Calculated properties

Mg₂P₂Se₆ (No. 148) by r²SCAN+rVV10 -> modulus of elasticity in shear 18 GPa, Young's modulus 45 GPa
cadmium polonide (No. 216) by r²SCAN+rVV10 -> modulus of elasticity in shear 11 GPa, Young's modulus 30 GPa
ZrTiC (No. 160) by r²SCAN -> modulus of elasticity in shear 76 GPa, Young's modulus 191 GPa
farringtonite tribasic magnesium phosphate (No. 14) by r²SCAN -> modulus of elasticity in shear 46 GPa, Young's modulus 116 GPa
ThIrBi (No. 216) by r²SCAN -> modulus of elasticity in shear 47 GPa, Young's modulus 125 GPa
Sc₅Ni₂Sb (No. 140) by r²SCAN -> modulus of elasticity in shear 24 GPa, Young's modulus 66 GPa
Ag₂Au₂In (No. 15) by r²SCAN -> modulus of elasticity in shear 22 GPa, Young's modulus 61 GPa
MnCo (No. 221) by r²SCAN -> modulus of elasticity in shear 119 GPa, Young's modulus 299 GPa
Ti₃SiN (No. 63) by r²SCAN -> modulus of elasticity in shear 119 GPa, Young's modulus 295 GPa
Li₂CuSb (No. 216) by r²SCAN+rVV10 -> modulus of elasticity in shear 41 GPa, Young's modulus 100 GPa
gallium antimonate (No. 109) by r²SCAN -> modulus of elasticity in shear 109 GPa, Young's modulus 278 GPa
Sr₆ZrSe₈ (No. 225) by r²SCAN+rVV10 -> modulus of elasticity in shear 27 GPa, Young's modulus 68 GPa
FeAl₆ (No. 63) by r²SCAN -> modulus of elasticity in shear 67 GPa, Young's modulus 170 GPa
AgAl₅S₈ (No. 216) by r²SCAN -> modulus of elasticity in shear 36 GPa, Young's modulus 96.6 GPa
Ca₂TaMoO₆ (No. 14) by r²SCAN+U -> modulus of elasticity in shear 89 GPa, Young's modulus 228 GPa
Gd2Be2GeO7 (P-421m) by r²SCAN -> modulus of elasticity in shear 86 GPa, Young's modulus 219 GPa
Ti7Sn3H2 (Cmmm) by r²SCAN -> modulus of elasticity in shear 49 GPa, Young's modulus 128 GPa
MnPt4Cu3 (I4/mmm) by r²SCAN -> modulus of elasticity in shear 74 GPa, Young's modulus 199 GPa
Mg₂O(OH)₂ (No. 164) by r²SCAN+rVV10 -> modulus of elasticity in shear 45 GPa, Young's modulus 112 GPa
CsDy₂Ag₃Te₅ (No. 63) by r²SCAN+rVV10 -> modulus of elasticity in shear 20 GPa, Young's modulus 51 GPa
Mg₃Si₉B₃₆C (No. 160) by r²SCAN -> modulus of elasticity in shear 128 GPa, Young's modulus 306 GPa
CeZnSn (No. 194) by r²SCAN -> modulus of elasticity in shear 46 GPa, Young's modulus 110 GPa
Y₄SbTe₃ (No. 139) by r²SCAN+rVV10 -> modulus of elasticity in shear 32 GPa, Young's modulus 83 GPa
delta-Ni₂Al₃ by r²SCAN -> modulus of elasticity in shear 100 GPa, Young's modulus 244 GPa [measured: Young's modulus = 224 GPa]
In₂Nb₃S₆ (No. 155) by r²SCAN -> modulus of elasticity in shear 24 GPa, Young's modulus 58 GPa
Na₄RuO₄ (No. 2) by r²SCAN -> modulus of elasticity in shear 24 GPa, Young's modulus 61 GPa
BaMg₂O₃ (No. 71) by r²SCAN -> modulus of elasticity in shear 68 GPa, Young's modulus 171 GPa
TmMn6Sn6 (P6/mmm) by r²SCAN -> modulus of elasticity in shear 50 GPa, Young's modulus 119 GPa
GaTh₅Se₄ (No. 87) by r²SCAN -> modulus of elasticity in shear 34 GPa, Young's modulus 92 GPa
TlCr₃S₅ (No. 12) by r²SCAN -> modulus of elasticity in shear 36 GPa, Young's modulus 88 GPa
AgAlSnTe₄ (No. 82) by r²SCAN -> modulus of elasticity in shear 14 GPa, Young's modulus 37 GPa
beta-diniobium nitride by r²SCAN -> modulus of elasticity in shear 135 GPa, Young's modulus 348 GPa